Calculated properties

According to TASK on r2SCAN geometries, InAlP₂, P-4m2 phase, with 6.25% of P replaced by O (1.4 × 10^21 cm^-3) (periodically doped ordered alloy, neutral impurities, r2SCAN cell parameters from before doping, excluding SOC) (remark: not checked against measurements) has a calculated band center of the lowest spin-majority impurity band in the band gap, measured from the valence band maximum of 0.57 eV, a calculated lowest majority-spin in-gap impurity band, lower edge relative to the valence band maximum of 0.29 eV, a calculated maximum energy of the lowest majority-spin defect band in the gap above the valence band edge of 0.65 eV, an occupancy of the lowest majority-spin impurity band in the band gap of 100 %, an oxygen share of the lowest majority-spin impurity-derived band in the band gap of 11 % and a share on O's neighbours of the lowest majority-spin impurity band in the gap of 37 %.
According to finite-field PBEsol, those unreacted N-H bonds that were held in place (11 per cell) around the step N-MoF5* + NH3 → N-MoF4(NH2)* + HF (earlier: MoF6 binds at N-H and loses F as HF; one surface proton had also moved) on β-Si3N4(0001) with 6.0 NH2 and 6.0 NH per nm² (1.5 nm² cell) (remark: not checked against measurements; the product may have lower forms; each bond is taken as a local mode) has a summed IR stretch intensity (after the step, E ⊥ surface) of 133 km/mol.
At the harmonic transition-state theory on optB88-vdW//rev-vdW-DF2 level, the reaction CO* → C* + O* on Al/Co-terminated CoAl(110) precovered with 6.6 O per nm² (periodic surface cell of 0.91 square nanometres) (remark: the same calculation in rev-vdW-DF2 missed its lab check on clean surfaces' barriers; any barrier to entering the layer is left out) shows a log₁₀ of the reaction probability per gas-surface collision at 300 °C, without blocking by the layer of 0.0.
According to rev-vdW-DF2, MoP(PF₃)₃ on β-Mo₂N(001) with both Mo and N atoms in the terminating layer (remark: some starts fell apart, so it may be short-lived) has a Bader charge on the adsorbate (net) of -1.03 e, a work function change upon adsorption at one adsorbate per 1.62 nm² of 0.89 eV and a top harmonic vibrational frequency of the adsorbed species of 840 cm^-1.
According to DFT-HSE06, chromium incorporated on the aluminum sublattice in corundum (Al₂O₃) (charge -2, spin 5/2, about C3 symmetry, nucleus: O with 4 Al at 1.84 to 1.99 Å, 3.14 Å from the atom with the most spin, mean of 3 alike) has an isotropic hyperfine interaction with the oxygen-17 nucleus of -1.21 MHz, an anisotropic part b of the ¹⁷O hyperfine interaction (A∥ = a_iso + 2b) of -0.43 MHz, a ¹⁷O quadrupole coupling constant of 2.22 MHz, a η of 0.41, a ∫(ρ↑ − ρ↓) dV over the atom's Voronoi cell of 0.013 electrons and a spin-up minus spin-down s occupation in the atom's PAW sphere of 0.001 electrons.
At the HSE06 on r2SCAN geometries level, a Zn atom (neighbours O at 1.92, 1.94, 1.95 and 1.98 Å; nearest metal Zn at 2.90 Å; 4.97 Å from the defect) at an O vacancy holding one H (charge 0; as H on metal; the missing O was bonded to 1 Ga and 2 Zn; nearest metals Zn at 1.6 Å, Ga at 1.9 Å, Zn at 1.9 Å, Zn at 3.1 Å and Zn at 3.5 Å) in non-crystalline Ga-Zn oxide of metal composition Ga:Zn = 1:5 (remark: not checked against measurements; a learned potential made the glass; it may ionize in a larger cell; the isotropic part lacks core polarization; this form is never the stable one in HSE06) shows a contact hyperfine coupling to the Zn-67 nucleus of 14.3 MHz, a ⁶⁷Zn hyperfine coupling Axx (smallest-magnitude principal value) of 13.1 MHz, a principal ⁶⁷Zn HFCC (middle in magnitude) of 13.6 MHz and a ⁶⁷Zn hyperfine tensor eigenvalue of greatest magnitude of 16.2 MHz.
According to DFT-r2SCAN, lanthanum incorporated on the hafnium sublattice neighboring carbon incorporated on the oxygen sublattice in baddeleyite-type HfO₂ (most favourable atomic arrangement for each defect charge) (remark: not checked against measurements) has an Ω_rel at q = 0 of 18.3 Å^3.
At the CCSD(T)//ωB97X-D3(BJ) level, the gas-phase dissociative electron attachment e⁻ + BMe3(OMe2) → BMe2(OMe2)⁻ (as loosely held pieces) + CH3 (remark: not checked against measurements) shows a reaction threshold energy from thermochemistry at 0 K of 4.28 eV.